{"compound": "La₃Ti₃Al₂C₂", "space_group": "No. 99", "method": "DFT (PBE)", "mean density of states in a window of roughly ±0.2 eV centred on EF [states/eV per atom]": 0.785}
{"compound": "rock-salt InN", "space_group": "Fm-3m", "system": "+1.5% biaxial strain in the (001) plane, other dimensions held", "method": "DFT (PBE)", "remark": "doubtful", "mean density of states in a window of roughly ±0.2 eV centred on EF [states/eV per atom]": 0.014}
{"compound": "B2 TiCo", "system": "-2.25% [111] uniaxial strain", "method": "AM05", "remark": "doubtful", "mean density of states in a window of roughly ±0.2 eV centred on EF [states/eV per atom]": 1.344, "average Fermi velocity [10⁵ m/s]": 3.272, "E_strain [meV atom⁻¹]": 3.640, "tension-positive uniaxial stress [GPa]": -4.208}
{"compound": "Ag3Al5", "space_group": "P4/mmm", "system": "+3% biaxial strain in the (001) plane, other dimensions held", "method": "DFT (PBEsol)", "mean density of states in a window of roughly ±0.2 eV centred on EF [states/eV per atom]": 0.348, "E_strain [meV atom⁻¹]": 19.13, "average in-plane normal stress (+ tensile, − compressive) [GPa]": 5.824}